First-principles data

- a-SiO<sub>2</sub> slab with 4.1 surface OH per nm², reaction O-H* + Ge2H6 → O-GeH2(GeH3)* + H2, 1.45 nm² cell: ωB97M-V//r2SCAN+rVV10 (remark: r2SCAN+rVV10 missed its lab check on barriers; one patch of a glass that a learned potential made; the slab has a lower form) activation barrier from the adsorbed state 1.83 eV, transition-state energy relative to the separated reactants 1.24 eV